Computed values

RuCr4 (I4/m) by OFR2 -> density of states within about 0.2 eV of the Fermi level 1.142 states/eV per atom
V2FeTeS5 (Cm) by vdW-DF2 -> density of states within about 0.2 eV of the Fermi level 0.533 states/eV per atom, spin polarisation near the Fermi level -54.64 %, largest spin moment on one atom 2.140 μB